Relaxed structures from a DFT study of the reaction Ni(dmap)2* → Ni(CH3N(CH3)CHCH(CH3)O)(dmap)* + H* on Ni/Si-terminated NiSi(111) precovered with 3.9 I per nm²

They can include metastable forms and reference structures, such as a clean host or a free molecule. Learned potentials proposed many of the starting structures, and made any amorphous part.

A slab (I6Ni56Si64), relaxed in rev-vdW-DF2 with the first 68 atoms held:
126
Lattice="12.7812 0 0 -2.3901 12.0786 0 0 0 27.5" pbc="T T F"
Si 12.391 1.375 6
Si 5.402 4.395 6
Si 11.195 7.415 6
Si 4.207 10.434 6
Ni 7.761 0.351 6.214
Ni 0.773 3.371 6.214
Ni 6.566 6.391 6.214
Ni -0.422 9.41 6.214
Si 2.795 2.331 6.349
Si 8.588 5.351 6.349
Si 1.6 8.37 6.349
Si 7.393 11.39 6.349
Si 8.068 2.721 6.425
Si 1.08 5.741 6.425
Si 6.873 8.76 6.425
Si -0.115 11.78 6.425
Ni 10.09 1.681 6.56
Ni 3.102 4.701 6.56
Ni 8.895 7.721 6.56
Ni 1.907 10.74 6.56
Si 5.46 0.657 6.774
Si 11.253 3.677 6.774
Si 4.265 6.697 6.774
Si 10.058 9.716 6.774
Ni 4.741 2.824 7.511
Ni 10.534 5.844 7.511
Ni 3.546 8.863 7.511
Ni 9.339 11.883 7.511
Ni 1.213 1.257 7.78
Ni 7.007 4.277 7.78
Ni 0.018 7.296 7.78
Ni 5.811 10.316 7.78
Si 7.483 0.404 8.517
Si 0.494 3.424 8.517
Si 6.288 6.443 8.517
Si -0.701 9.463 8.517
Ni 8.646 2.4 8.731
Ni 1.658 5.42 8.731
Ni 7.451 8.439 8.731
Ni 0.463 11.459 8.731
Si 10.668 1.36 8.866
Si 3.16 1.75 8.942
Si 3.68 4.379 8.866
Si 8.953 4.77 8.942
Si 9.473 7.399 8.866
Si 1.965 7.789 8.942
Si 2.485 10.419 8.866
Si 7.758 10.809 8.942
Ni 5.182 0.71 9.077
Ni 10.975 3.73 9.077
Ni 3.987 6.749 9.077
Ni 9.78 9.769 9.077
Si 6.345 2.706 9.291
Si -0.643 5.725 9.291
Si 5.15 8.745 9.291
Si -1.838 11.765 9.291
Ni -0.167 1.853 10.028
Ni 5.627 4.873 10.028
Ni -1.362 7.892 10.028
Ni 4.432 10.912 10.028
Ni 9.087 0.286 10.296
Ni 2.099 3.305 10.296
Ni 7.892 6.325 10.296
Ni 0.903 9.345 10.296
Si 8.368 2.453 11.033
Si 1.38 5.472 11.033
Si 7.173 8.492 11.033
Si 0.185 11.512 11.033
Ni 3.737 1.442 11.23
Ni 9.516 4.453 11.221
Ni 8.336 10.5 11.21
Ni 2.541 7.481 11.267
Si 5.762 0.376 11.418
Si 11.553 3.407 11.419
Si 4.052 3.799 11.439
Si 4.569 6.419 11.407
Si 10.353 9.435 11.41
Si 2.849 9.844 11.404
Si 11.025 0.793 11.454
Ni 6.055 2.711 11.531
Si 9.83 6.827 11.462
Ni -0.938 5.749 11.562
Ni 4.892 8.787 11.606
Ni -2.131 11.808 11.578
Si 1.457 1.711 11.765
Si 7.21 4.746 11.822
Si 0.228 7.777 11.795
Si 6.049 10.787 11.786
Ni -0.491 9.966 12.543
Ni 6.492 6.961 12.626
Ni 7.624 0.9 12.733
Ni 0.658 3.933 12.72
Ni 9.954 2.348 12.83
Ni 2.939 5.33 12.805
Ni 8.76 8.43 12.844
Ni 1.774 11.385 12.806
Si 3.431 1.349 13.629
Ni 4.564 3.452 13.633
Si 9.22 4.412 13.578
Si 2.168 7.366 13.647
Ni 3.286 9.443 13.59
Si 8.031 10.485 13.581
Ni 11.512 0.45 13.682
Ni 10.392 6.538 13.67
Ni 1.087 1.592 13.95
Si 6.608 2.55 13.86
Si -0.31 5.603 13.925
Si 11.879 2.707 14.03
Si 4.844 5.812 13.975
Ni -0.134 7.807 14.014
Si 5.111 8.257 14.033
Ni 5.658 10.652 13.97
Si -1.726 11.415 13.958
Ni 6.879 4.764 14.057
Si 10.683 8.933 14.052
Si 3.63 11.743 14.106
Si 8.207 6.654 14.174
Si 1.133 9.662 14.239
Si 9.309 0.612 14.294
Si 2.378 3.551 14.27
I 11.601 4.1 16.268
I 5.958 9.429 16.265
I 5.25 0.188 16.502
I 7.518 5.852 16.531
I 9.121 1.234 16.711
I 2.652 4.047 16.712
